First-principles data

| Compound | Space group | Case | Theory | Remark | Conduction-band effective mass [m₀] |
|---|---|---|---|---|---|
| CsVCl6 | F-43m, no. 216 | - | MS-B86bl | doubtful | 6.12 |
| C5H5BrClN | Pca21, no. 29 | P = 0.5 GPa | r2SCAN | - | 3.11 |
| ZrSi5N8 | F-43m, no. 216 | with the lattice vectors of GeSi5N8 | GLLB-SC | - | 0.56 |
| Zn4HgSeTe4 | P1, no. 1 | +2.4% biaxial strain parallel to (001) | vdW-DF-cx | - | 0.06 |
| Mg2SnSi2O8 | C2/m, no. 12 | with the lattice vectors of Mg2SnGe2O8 | r2SCAN | - | 0.38 |
| C4H12CuN2O4 | P21/c, no. 14 | P = 0.5 GPa | r2SCAN | - | 4.72 |
| CuSbSeTe | R-3m | - | rev-vdW-DF2 | - | 0.12 |
| VCoSi | F-43m, no. 216 | - | WC | - | 0.34 |
| YZnAsO | P4/nmm, no. 129 | - | LDA+SOC | - | 0.26 |
| SrMgYTaO6 | F-43m, no. 216 | - | PBEsol | doubtful: two programs disagree under PBEsol | 0.99 |
| Pb3Be3S2Se4 | Cm | -1.5% uniaxial strain along [010] | GLLB-SC | doubtful | 1.07 |
| TiSiC2 | P63mc, no. 186 | uniaxial [11-20] strain of +1.5%, laterally clamped | r2SCAN | - | 0.70 |
| GaNCl | C2/m, no. 12 | - | LDA | - | 2.28 |
| CrSCl | Pmmn | - | TASK | - | 0.49 |
| NaCdAsO4 | I-4 | on the lattice of NaZnAsO4 | PBEsol | - | 0.39 |
| NaTiPO5 | C2/c | - | PBEsol | doubtful | 1.65 |
| C6Br6 | P21/c, no. 14 | +1.5% biaxial strain parallel to (100) | r2SCAN+D3(BJ)-ATM+SOC | - | 0.65 |
| Ca3P2 | P63/mmc, no. 194 | - | PBEsol | - | 1.06 |
| NaTlO | Pmmn | - | r2SCAN | - | 0.74 |
| Sc2S2Se | Immm | - | HSE06 | - | 0.45 |
| BaNa2GeSSe3 | Cm, no. 8 | +2% biaxial strain parallel to (001) | HSE06 | - | 0.47 |
| Tl2SnF2Cl4 | C2/m | -1% biaxial strain in the (001) plane | vdW-DF-cx | - | 0.82 |
| SrZnSi2O6 | R-3 | on the lattice of SrZnC2O6 | LDA | - | 0.44 |
| LaScO3 | R-3c, no. 167 | - | r2SCAN | - | 1.20 |
| BaSrZr2O6 | Pmma, no. 51 | Pmma-type order, 67% pairs of dissimilar atoms | LAK | - | 0.60 |
| BiCN2F | Cmcm | - | r2SCAN | - | 0.53 |
| K2NiF4-type Ba2SnO4 | - | +2% [110] uniaxial strain | r2SCAN | - | 0.40 |
| HfO2 | Pbcn, no. 60 | uniaxial [001] strain of +1.5%, laterally clamped | r2SCAN | - | 1.00 |
| MgHfO3 | P4mm, no. 99 | - | r2SCAN | - | 0.42 |
| Ca2Al2S5 | P-3m1, no. 164 | - | rSCAN | - | 0.31 |
| chalcopyrite CuAlSe2 | - | +1% [001] uniaxial strain | r2SCAN | - | 0.15 |
| BaP2O4H4 | Ccce, no. 68 | +0.5% [001] uniaxial strain | HSE06+D3(BJ) | - | 0.71 |